DFT results

isolated neutral Sn–Sb diatomic system, state: lowest found, energy reference: free atoms by scalar-relativistic ωB97M-V (remark: not checked against measurements) → two-body interaction energy at 1.4 Å separation 51.25 eV, two-body interaction energy at 1.5 Å separation 33.52 eV, two-body interaction energy at 1.6 Å separation 21.68 eV, two-body interaction energy at 1.8 Å separation 8.132 eV, two-body interaction energy at 2 Å separation 1.848 eV, two-body interaction energy at 2.2 Å separation -0.849 eV
reaction 2 NiCp2(g) + 2 SiHCl3(g) + 2 H2(g) → Ni2Si(s) + SiCl4(g) + 4 CpH(g) + 2 HCl(g) by optB88-vdW//rev-vdW-DF2 (remark: this method missed its lab check, putting depositions too far uphill) → ΔE$_{rxn}$ (electronic) -1.69 eV, Gibbs free energy of reaction at 200 °C and 1 bar partial pressure of each gas -2.21 eV, Gibbs free energy of reaction at 300 °C and 1 bar partial pressure of each gas -2.37 eV, Gibbs free energy of reaction at 400 °C and 1 bar partial pressure of each gas -2.51 eV
amorphous phase of InGaZnO$_{4}$ (270 K/ps quench), O vacancy (charge +1; the missing O was bonded to 2 In and 1 Ga; nearest metals Ga at 2.0 Å, In at 2.3 Å, In at 2.6 Å, Zn at 2.8 Å and In at 3.1 Å) by HSE06 on r2SCAN geometries (remark: not checked against measurements; a learned potential made the glass; this form is never the stable one in HSE06) → rms width of the whole ESR spectrum from In, Ga and H hyperfine coupling 112.5 mT, standard deviation of the full EPR spectrum due to In, Ga and H hyperfine splittings excluding the largest-contributing nucleus 44.2 mT, spin participation ratio (as a fraction of a cell of about 170 atoms) 0.074
Cl monomer on bare AlN(10-10) by transition-state theory on r2SCAN+rVV10 (remark: this method missed its lab check on barriers) → hop frequency per pathway in the second easiest direction at 25 °C 2.3e-17 s⁻¹, hop frequency per pathway in the second easiest direction at 100 °C 1.8e-11 s⁻¹, hop frequency per pathway in the second easiest direction at 250 °C 9.8e-05 s⁻¹, hop frequency per pathway in the second easiest direction at 400 °C 0.53 s⁻¹
an interstitial H2 molecule in amorphous Ga-Zn oxide (Ga:Zn = 1:1), Fermi level at the conduction band minimum, against H2 gas by DFT (r2SCAN) (remark: a learned potential made the glass; not checked against measurements) → site-to-site standard deviation of the formation energy E$_{f}$ of undissociated H$_{2}$ beside voids (charge 0) 0.11 eV
symmetric Σ5 [001] tilt grain boundary on the (310) plane of CsCl-type RuAl containing Ru in place of Al, boundary loaded with 1.18 solute atoms per nm² by r2SCAN + Landauer transport (remark: this method missed its lab check on pure metals' clean boundaries; may not be converged) → ΔRA relative to the clean boundary -0.030 fΩ m², RA 2.36 fΩ m², average probability of electron reflection 75.5 %, Landauer conductance per unit area 0.3201 ×10¹⁵ S/m²
hydroxylated (-111) surface of monoclinic HfO$_{2}$ with 2.3 terminal and 2.3 bridging OH groups per nm², surface Hf atom (bonded to 6 O, and to C of the adsorbate; 1.5 Å below the adsorbate-free surface's top heavy atom) beside intact adsorbed 1,3-dimethylimidazol-2-ylidene, adsorbate coverage of 0.76 per nm² by r2SCAN+rVV10 → distance from Hf to its nearest bonded O neighbour 2.07 Å, Hf-O bond length (max) 2.21 Å, Hf(surface)-C(adsorbate) bond distance 2.49 Å
non-crystalline SiO$_{2}$ with 4.1 surface OH groups per square nanometer, tetrakis(dimethylamido)zirconium adsorbed on a full inhibitor layer of (dimethylamino)trimethylsilane (bound by SiMe3(NMe2) + H* → SiC3H9* + C2H7N; 2.8 per nm²), less one molecule per cell,, A = 1.45 nm² per cell by HSE06-D3(BJ)//r2SCAN+rVV10 (remark: not checked against measurements; one patch of a glass that a learned potential made; the slab has a lower form) → molecular adsorption energy (negative if bound) -0.84 eV
non-crystalline Al$_{2}$O$_{3}$ with 7.2 surface OH groups per square nanometer, H2 adsorbed on a full inhibitor layer of pyrrole (bound by pyrrole + OH* → C4H4N* + H2O; 2.7 per nm²), A = 1.11 nm² per cell by rev-vdW-DF2//r2SCAN+rVV10 (remark: r2SCAN+rVV10 missed its lab check on layers' densities and losses; one patch of a glass that a learned potential made; the slab has a lower form) → molecular adsorption energy (negative if bound) -0.10 eV
an isolated pair of neutral Se and Sn atoms, lowest electronic state found, the interaction energy over the bare nuclei's repulsion by scalar-relativistic r2SCAN (remark: not checked against measurements) → interatomic screening function at 0.7 Å separation 0.0239, interatomic screening function at 0.8 Å separation 0.0167, interatomic screening function at 0.9 Å separation 0.0114, interatomic screening function at 1 Å separation 0.00785, interatomic screening function at 1.1 Å separation 0.00546, interatomic screening function at 1.2 Å separation 0.00383
Zn_Ge substitutional impurity in free-standing monolayer GeSe with a puckered honeycomb lattice by dielectric-dependent range-separated hybrid r2SCAN → q at E$_{F}$ = E$_{VBM}$ + E$_{g}$/2 0.00 e, most positive stable charge state 0.00 e, lowest accessible stable charge state q -2 e
oxidative attack of H$_{2}$O$_{2}$ on the Si–Si bond of Si(SiH$_{3}$)$_{2}$(OH)–SiH$_{3}$ (a cluster representing silicon) in water, 6 additional explicit water molecules, 1 M etchant, stepwise oxidation by LC-ωPBE-D3(BJ)/SMD//B3LYP-D4 (remark: this method missed its lab check; the change with temperature is unreliable) → log10(k$_{Eyring}$/s⁻¹) per bond at 80 °C with 1 mol/L etchant -4.4
gas-phase reaction SbH2(OiPr) → SbH3 + Me2CO by PBE0-D3(BJ) (remark: not checked against measurements) → reaction enthalpy ΔH$_{r}$ at T = 298 K 48.9 kJ/mol, reaction entropy change at 298 K, 1 bar 158 J/(mol K)
reaction MoCp2* + O* → Mo(cyclo[CCHCHCHCH])(Cp)* + OH* on Mo(321) by r2SCAN+rVV10//rev-vdW-DF2 (remark: this method puts whole depositions too far uphill) → reaction energy E$_{rxn}$, non-interacting separate adsorbates 0.29 eV
diamond (C), fluorine at a substitutional site (FC), charge -1, spin 1, about C3v symmetry, nucleus: C with 4 C at 1.46 to 1.55 Å, 1.46 Å from the atom with the most spin, mean of 3 alike by PBEsol on HSE06 geometries → ¹³C isotropic hyperfine parameter a$_{iso}$ -8.30 MHz, axial component b of the carbon-13 hyperfine tensor (A∥ = a + 2b) 0.58 MHz, integrated spin magnetization in the atom's Voronoi volume 0.001 electrons
diamond-cubic Ge in Fd-3m, Ca on Ge's site, charge -2, Ca relaxed off the site, like an interstitial beside a vacancy by HSE06 (partly with r2SCAN force constants) + T-matrix (remark: not checked against measurements; from a small supercell, whose images affect the defect strongly) → resonance frequency for phonon scattering 1.5 THz